compound & system & method & remark & reaction energy of the ligand's uptake [eV] \\
\hline
six-coordinated surface site of ScF$_3$(100) & reaction Sc* + F* + SiI4(g) → ScI* + SiFI3(g) at a top Sc atom (originally bonded to 6 F), surface area of 1.62 nm² per cell & RPBE//r2SCAN+rVV10 & not checked against measurements & 0.46 \\
alpha-AlF$_3$ (01$\bar{1}$2), 6-fold coordinated site & reaction Al(N2H4)* + N2H4(g) → Al(N2H4)2* at a top Al atom (originally bonded to 6 F), surface area of 1.92 nm² per cell & ωB97M-V//r2SCAN+rVV10 & not checked against measurements; a state may be metastable & 0.11 \\
GaN(0001) with three Cl for every four top Ga atoms & reaction Ga* + Cl* + Hdmae(g) → Ga(dmae)* + HCl(g) (dmae = 2-dimethylaminoethoxide) at a top Ga atom (originally bonded to 3 N and 2 Cl), surface area of 1.05 nm² per cell & r2SCAN+rVV10 & not checked against measurements; the polar slab has an unscreened field & 0.10 \\
pristine hexagonal La$_2$O$_3$(0001) & reaction La* + Hacnac(g) → La(acnac)* + H* (on O) (acnac = 4-iminopent-2-en-2-olate) at a top La atom (originally bonded to 6 O), surface area of 1.20 nm² per cell & rev-vdW-DF2//r2SCAN+rVV10 & not checked against measurements & -1.19 \\
SnF$_4$(001) & reaction Sn(NH2)2* + F* + NH3(g) → Sn(NH2)3* + HF(g) at a top Sn atom (originally bonded to 6 F), surface area of 1.65 nm² per cell & rev-vdW-DF2//r2SCAN+rVV10 & not checked against measurements & -0.01 \\
clean (010)-oriented β-Ga$_2$O$_3$ slab & reaction Ga(OiPr)* + iPrOH(g) → Ga(OiPr)2* + H* (on O) at a top Ga atom (originally bonded to 3 O), surface area of 1.37 nm² per cell & ωB97M-V//r2SCAN+rVV10 & not checked against measurements; a state may be metastable; the surface is metastable, as it has a lower form & -2.65 \\
NiF$_2$(110) & reaction Ni(HCOO)* + F* + HCOOH(g) → Ni(HCOO)2* + HF(g) at a top Ni atom (originally bonded to 5 F), surface area of 1.20 nm² per cell & r2SCAN+rVV10 & not checked against measurements & -0.39 \\
β-ZrF$_4$ ($\bar{1}$11) facet & reaction ZrI3* + F* + SiI4(g) → ZrI4* + SiFI3(g) at a top Zr atom (originally bonded to 6 F), surface area of 1.80 nm² per cell & ωB97M-V//r2SCAN+rVV10 & not checked against measurements & 0.64 \\
fluorinated m-ZrO$_2$($\bar{1}$11) with 18.0 F/nm² & reaction ZrCl2* + F* + HCl(g) → ZrCl3* + HF(g) at a top Zr atom (originally bonded to 6 F; already out on the surface, 6.4 Å from its lattice site), reconstructed surface, 1.33 nm² cell & r2SCAN+rVV10 & not checked against measurements; the surface has many rebuilt forms, and lower ones may exist; the surface is metastable, as it has a lower form & 0.25 \\
CoCl$_2$(10$\bar{1}$4) & reaction Co* + Cl* + Hdmae(g) → Co(dmae)* + HCl(g) (dmae = 2-dimethylaminoethoxide) at a top Co atom (originally bonded to 5 Cl), surface area of 1.49 nm² per cell & HSE06-D3(BJ)//r2SCAN+rVV10 & not checked against measurements & -0.40 \\
LaCl$_3$(10$\bar{1}$0) & reaction La* + PEt3(g) → La(PEt3)* at a top La atom (originally bonded to 8 Cl), surface area of 1.96 nm² per cell & rev-vdW-DF2//r2SCAN+rVV10 & not checked against measurements & -1.23 \\
fluorinated MgO(111), with 13.1 F per nm² & reaction MgCl* + F* + HCl(g) → MgCl2* + HF(g) at a top Mg atom (originally bonded to 3 O and 3 F), surface area of 1.22 nm² per cell & HSE06-D3(BJ)//r2SCAN+rVV10 & not checked against measurements; a state may be metastable & 0.64 \\
(110) face of alpha-PdCl$_2$ & reaction Pd(NMe3)* + NMe3(g) → Pd(NMe3)2* at a top Pd atom (originally bonded to 4 Cl), surface area of 1.55 nm² per cell & RPBE//r2SCAN+rVV10 & not checked against measurements; a state may be metastable & 0.34 \\
α-Al$_2$O$_3$(0001) slab with a fluorinated surface holding 10.2 F per nm² & reaction Al(dmae)2* + F* + Hdmae(g) → Al(dmae)3* + HF(g) (dmae = 2-dimethylaminoethoxide) at a top Al atom (originally bonded to 3 F and 3 O), reconstructed surface, 1.37 nm² cell & HSE06-D3(BJ)//r2SCAN+rVV10 & not checked against measurements; the surface has many rebuilt forms, and lower ones may exist & -0.21 \\
bare bixbyite In2O3(111) & reaction In* + CH3SH(g) → In(SCH3)* + H* (on O) at a top In atom (originally bonded to 5 O), 1.78 nm² cell & ωB97M-V//r2SCAN+rVV10 & not checked against measurements; a state may be metastable & -1.53 \\
HfF$_4$($\bar{1}$11) & reaction Hf* + F* + Ga(NMe2)3(g) → Hf(NMe2)* + GaF(NMe2)2(g) at a top Hf atom (originally bonded to 6 F), surface area of 1.78 nm² per cell & rev-vdW-DF2//r2SCAN+rVV10 & not checked against measurements & 0.04 \\
MgF$_2$(110) & reaction Mg* + F* + iPrOH(g) → Mg(OiPr)* + HF(g) at a top Mg atom (originally bonded to 5 F), surface area of 1.58 nm² per cell & rev-vdW-DF2//r2SCAN+rVV10 & not checked against measurements & 0.41 \\
GaF3(01-12) with one added GaF3 unit & reaction GaBr* + F* + HBr(g) → GaBr2* + HF(g) at the added Ga atom (originally bonded to 6 F), 2.01 nm² cell & HSE06-D3(BJ)//r2SCAN+rVV10 & not checked against measurements; a state may be metastable & -0.45 \\
δ-ZnCl$_2$ cut to expose its (100) plane & reaction Zn(OH)* + Cl* + H2O(g) → Zn(OH)2* + HCl(g) at a top Zn atom (originally bonded to 4 Cl), surface area of 1.82 nm² per cell & RPBE//r2SCAN+rVV10 & not checked against measurements; a state may be metastable & 0.38 \\
LaF$_3$(0001) & reaction La* + F* + CF3COOH(g) → La(CF3COO)* + HF(g) at a top La atom (originally bonded to 9 F), surface area of 1.33 nm² per cell & r2SCAN+rVV10 & not checked against measurements & -0.27 \\